First-principles data

Compound & Symmetry & Case & Theory & Remark & Result \\
\hline
HfTiWMoSi₄ & No. 6 & superlattice period 2 + 2 & PBEsol & - & mean distance from Ti to its 12 nearest neighbours 2.780 Å; mean distance from Hf to its 12 nearest neighbours 2.835 Å \\
In₂AlGaN₂As₂ & No. 25 & superlattice period 2 + 2 & BLYP & - & volume 20.5 Å³/atom \\
InS & - & 2D sheet, bilayer, one layer rotated by 180°, S directly above In & revPBE & - & ionization energy 6.05 eV \\
Y₂Nb₂N₄SeS & No. 187 & superlattice period 1 + 1 & r2SCAN & doubtful: it includes the strain energy of another functional's geometry & formation energy -1.58 eV/atom \\
PtSSe & - & sheet, two layers, turned 180°, Se over Se & HSE06 & doubtful & ionization energy 6.39 eV \\
ordered WS₁.₅Se₀.₅ & No. 156 & - & PET-OMat-S+D3(BJ) (machine-learned potential) & - & volume 18.2 Å³/atom \\
CdSc₂Se₄ & - & 2D sheet, parallel-stacked bilayer with Se directly above non-interfacial Se & GLLB-SC & - & calculated band gap 2.40 eV \\
K₂TlInO₂Se₂ & No. 25 & superlattice period 1 + 1 & PBEsol & - & density of states within about 0.4 eV of the Fermi level 0.207 states/eV per atom \\
GeBrI & - & sheet, two layers, turned 180°, I over Ge & LDA & doubtful & electron affinity 4.88 eV \\
Ba₂Sr₂TeSe₃ & No. 123 & superlattice period 1 + 1 & revTPSS & - & hole mass (harmonic mean over directions) 0.443 m_e \\
InSe & - & 2D sheet, bilayer, parallel stacking, Se over Se & HSEsol & - & calculated band gap 1.90 eV \\
Bi₂Se₃ & - & 2D sheet, bilayer, one layer rotated by 180°, Se directly above Bi & PBE+D3(BJ) & - & lattice constant a 4.122 Å; mean distance to the nearest neighbour 2.899 Å; height between the outermost atoms 16.68 Å; spacing of the two layers' centres 9.655 Å \\